Task: estimate the DFT (r2SCAN) result for S-doped Σ5 (310)[001] symmetric tilt grain boundary in fcc Cu (substitutional at Cu site, 4.95 solute atoms/nm²) (remark: the solute changed the boundary's structure).
Answer: smallest distance between an sulfur atom and any copper atom 2.27 Å, Bader charge on the sulfur solute -0.80 e and normal expansion relative to the clean grain boundary 0.16 Å